α-cristobalite SiO₂(101) surface with 4.9 single silanol groups per nm², band of the Hf-O stretch of OH bonded to Hf (mixed with the antisymmetric Hf-O stretch of O bonded to two Hf; one mode per cell) at the reacting site after the step Hf-O-H* + HfCl4 → Hf-O-HfCl3* + HCl (earlier: HfCl4 binds at O-H and loses Cl as HCl, then H2O replaces the grafted group's Cl with OH, releasing HCl (three times)), 1.6 nm² cell / r²SCAN+rVV10 (remark: not checked against measurements; the product may have lower forms; less sure, as it couples to atoms that were held) / IR band intensity per simulation cell (electric field along the surface normal) 3.6 km/mol